DFT results

formula, symmetry, case, method, remark, "hole capture cross-section σp at room temperature via direct multiphonon emission, defect charge q = +4 before capture [cm²]"
monoclinic HfO2, P21/c, "As on O's site, on the O site with 4 Hf neighbours at a mean 2.20 Å, net spin 0 μB at charge +5 and 1 μB at charge +4, in a metastable form at charge +5", HISS + one-dimensional multiphonon theory with HSE06 coupling, "it has rearranged away from the named sites; one charge is never the lowest (negative U); an unsure charge correction; the host also self-traps holes; the repulsion is overstated; such values missed their lab check badly, and real capture can be far faster", 7.4e-24